## Co3Sn4 in R-3m
LDA results
remark: doubtful: it includes the strain energy of another functional's geometry
enthalpy of formation: -0.11 eV atom⁻¹

## orthorhombic In₄B₄P₂Sb₃As₃ in Fmm2, #42
HSE06 results
remark: doubtful: it includes the strain energy of another functional's geometry
enthalpy of formation: 0.13 eV atom⁻¹

## rhombohedral TiKS₂ in R3m, #160
HSE06 results
remark: doubtful: it includes the strain energy of another functional's geometry
enthalpy of formation: -1.43 eV atom⁻¹

## monoclinic Cu₂Mg₂Ca in C2/m, #12
r2SCAN+D3(BJ) results
enthalpy of formation: -0.05 eV atom⁻¹

## vacancy-ordered double perovskite Cs2SnBr6 in Fm-3m
r2SCAN+SOC results
remark: doubtful: it includes the strain energy of another functional's geometry
enthalpy of formation: -1.57 eV atom⁻¹

## monoclinic Pb₅SnSeTeS₄ in Pm, #6
r2SCAN-L results
remark: doubtful: it includes the strain energy of another functional's geometry
enthalpy of formation: -0.60 eV atom⁻¹

## tetragonal Zr₂N in I4₁/amd, #141
vdW-DF results
remark: doubtful: it includes the strain energy of another functional's geometry
enthalpy of formation: -1.35 eV atom⁻¹

## rhombohedral Y₂GeCl₂ in R3̄m, #166
vdW-DF results
remark: doubtful: it includes the strain energy of another functional's geometry
enthalpy of formation: -1.89 eV atom⁻¹